We ran DFT (r2SCAN) on SiO2 in P3_121 (α-quartz polymorph, expanded under negative hydrostatic pressure) (remark: not checked against measurements; the structure may change to another form before the highest stress; the crystal gives way abruptly) and found that its theoretical strength in hydrostatic tension at the first true-stress peak is 31.5 GPa and its mean linear strain ε_eng at σ_peak is 18.5 %.

When InP in F-43m (triaxial tension, σ1 = σ2 = σ3) is calculated with RPBE (remark: not checked against measurements), the theoretical strength in hydrostatic tension at the first true-stress peak is 7.95 GPa and the mean linear strain ε_eng at σ_peak is 14 %.

When Ir in Fm-3m (triaxial tension, σ1 = σ2 = σ3) is calculated with DFT (r2SCAN) (remark: not checked against measurements; in r2SCAN an instability sets in before the peak), the theoretical strength in hydrostatic tension at the first true-stress peak is 52.7 GPa, the mean linear strain ε_eng at σ_peak is 14 % and the ratio of theoretical strength to triaxial modulus 3B is 0.046.

When HfO2 in P21/c (baddeleyite structure, axes a < b < c, β = 100°, in hydrostatic tension) is calculated with DFT (r2SCAN) (remark: not checked against measurements; the functionals may not fail in the same way; the crystal gives way abruptly), the theoretical strength in hydrostatic tension at the first true-stress peak is 14.6 GPa and the mean linear strain ε_eng at σ_peak is 3 %.

When NbLiO3 in R3c (LiNbO3-type structure, in hydrostatic tension) is calculated with HSE06 on r2SCAN geometries (remark: not checked against measurements; in r2SCAN an instability sets in before the peak), the ideal hydrostatic tensile strength (estimated at the r2SCAN peak strain) is 7.71 GPa.